First-principles data

## Mo 6-mer on clean Si(100) reconstructed p(2×2) with buckled dimers, putative global minimum, unreacted with the surface
r2SCAN+rVV10 results
remark: this method missed its lab check; an atom lies within the surface; may include a change of the surface itself; rests on an intact structure that is metastable against reacting with the surface
single-atom removal energy, referenced to an isolated adatom on the surface: 0.91 eV

## Ta_6 on the (101) surface of α-cristobalite SiO2 bearing 4.9 F atoms per nm², putative global minimum, unreacted with the surface
r2SCAN+rVV10 results
remark: this method missed its lab check; rests on an intact structure that is metastable against reacting with the surface; the program warned about an electronic state
single-atom removal energy, referenced to an isolated adatom on the surface: 6.10 eV

## 4-atom gold nucleus on clean TiN(111) (Ti-terminated), putative global minimum, unreacted with the surface
r2SCAN+rVV10 results
remark: this method missed its lab check; the program warned about an electronic state; the slab's magnetism may be an artefact
single-atom removal energy, referenced to an isolated adatom on the surface: 0.17 eV